Computed values

## MgPb$_2$ZnS$_4$ (space group I$\bar{4}$)
HSE06 results
electron band mass: 0.48 m0

## Hg3HfSe2Br6 (space group P21/c)
PBEsol results
electron band mass: 0.41 m0